r2SCAN predicts that NiCa₂N₂ (I4/mmm, no. 139) has an energy of formation of -0.85 eV per atom.
MS0 predicts that Al₃P₂As (Imm2, no. 44) has an energy of formation of -0.75 eV per atom.
PBEsol gives Pb₅S₂Te₃ (C2/m, no. 12) (remark: doubtful: it relaxed to a cell whose proportions differ from the given one's by over 8%) an energy of formation of -0.43 eV per atom.
r2SCAN predicts that Al₂Hf (Cmmm, no. 65) has an energy of formation of -0.47 eV per atom.
r²SCAN+rVV10 predicts that ReK₂RbO₄ (I4̄, no. 82) has an energy of formation of -1.85 eV per atom.
r2SCAN predicts that SnSiSe₄ (I4̄, no. 82) has an energy of formation of -0.46 eV per atom.
MACE-MPA-0 (machine-learned potential) predicts that Mo₃W₂Nb₄ (P3̄m1, no. 164) has an energy of formation of -0.08 eV per atom.
PET-OMat-S (machine-learned potential) predicts that WAl3 (P4/mmm) has an energy of formation of 0.05 eV per atom.